compound	space group	functional	electron band mass [mₑ]
NaBeP	P-6m2, No. 187	DFT-PBEsol	0.39
CsSrH2F	P4/mmm, No. 123	SOGGA	0.42